Computed values

[LDA] MoPdO4 in P2/c, No. 13: density of states within about 0.4 eV of the Fermi level = 0.460 states/eV per atom